Computed values

K2NaMnF6 in I4/mmm, -2.4% biaxial strain in the (001) plane by GGA-PBE => maximum local spin moment 3.593 μ_B, strain energy E_s 6.121 meV/atom, average of the two in-plane principal stresses (tension taken as positive) -2.543 GPa
MnBO3 in R-3 by LDA => maximum local spin moment 4.151 μ_B
NiCu in Pmmn by LAK => maximum local spin moment 0.640 μ_B
ordered VW0.5Mo0.5S4 in P-6m2 by HSE => maximum local spin moment 1.140 μ_B
La2Ni5Ga5 in Amm2 by GGA-PBE => maximum local spin moment 0.000 μ_B
Li4Cr3AlO8 in C2 by PBE+U => maximum local spin moment 2.920 μ_B
CoNiTi2O6 in R3, +4.5% shear strain between [1-100] and [11-20] by GGA-PBE => maximum local spin moment 2.537 μ_B, strain energy E_s 4.514 meV/atom, shear stress 3.123 GPa
VSnS4 in P3m1, -2.25% biaxial strain in the (0001) plane by PBE+D3(BJ) => maximum local spin moment 1.075 μ_B, strain energy E_s 11.29 meV/atom, average of the two in-plane principal stresses (tension taken as positive) -4.109 GPa